r2SCAN+rVV10 predicts that Hf0.6Y0.3Al0.1O0.72N0.72 glass (remark: a learned potential made the glass) has a harmonic specific heat at 500 K of 0.344 J/(g K) and a harmonic specific heat at 600 K of 0.355 J/(g K).
r2SCAN+rVV10 gives Si16Te84 glass (remark: a learned potential made the glass) a harmonic specific heat at 100 K of 0.170 J/(g K), a harmonic specific heat at 150 K of 0.192 J/(g K), a harmonic specific heat at 200 K of 0.203 J/(g K), a harmonic specific heat at 250 K of 0.209 J/(g K), a harmonic specific heat at 300 K of 0.213 J/(g K) and a harmonic specific heat at 400 K of 0.217 J/(g K).